Within derived from G0W0 from HSE06, Sc2Ge2NF13 in P-1 (start: HSE06) is found to have an E<sub>g</sub>(G0W0) − E<sub>g</sub>(HSE06) of 2.18 eV.
tetragonal dialuminum trisulfide in I-42d, #122 (start: HSE06) was studied in derived from G0W0 from HSE06, where its E<sub>g</sub>(G0W0) − E<sub>g</sub>(HSE06) equals 1.96 eV.
tetragonal Pt<sub>8</sub>CrO<sub>4</sub>(SO<sub>4</sub>)<sub>7</sub> in P-4, #81 (start: HSE06) was studied in derived from G0W0 from HSE06, where its E<sub>g</sub>(G0W0) − E<sub>g</sub>(HSE06) equals 0.76 eV.
Within derived from G0W0 from HSE06, monoclinic PbMgCd<sub>4</sub>O<sub>2</sub>(OH)<sub>6</sub>F<sub>4</sub> in Pm, #6 is found to have an E<sub>g</sub>(G0W0) − E<sub>g</sub>(HSE06) of 1.31 eV.
monoclinic Na<sub>2</sub>CdSiO<sub>4</sub> in Pc, #7 was studied in derived from G0W0 from HSE06, where its E<sub>g</sub>(G0W0) − E<sub>g</sub>(HSE06) equals 1.72 eV.
triclinic K<sub>8</sub>Pb<sub>2</sub>O<sub>7</sub>(O<sub>2</sub>) in P1, #1 was studied in derived from G0W0 from HSE06, where its E<sub>g</sub>(G0W0) − E<sub>g</sub>(HSE06) equals 1.61 eV.
NaTlBr2F2 in R-3m was studied in derived from G0W0 from HSE06, where its E<sub>g</sub>(G0W0) − E<sub>g</sub>(HSE06) equals 1.44 eV.